Simulation summary

At the SevenNet-0 (machine-learned potential) level, HfZr2MoO8 (space group #115) shows an isotropic shear modulus μ (Hill approximation) of 48.72 GPa, a Young's modulus (Voigt–Reuss–Hill average) of 133.5 GPa, an elastic stiffness constant C11 of 329.5 GPa, an elastic stiffness constant C12 of 216.9 GPa, an elastic stiffness constant C13 of 71.09 GPa and an elastic stiffness constant C33 of 239.7 GPa.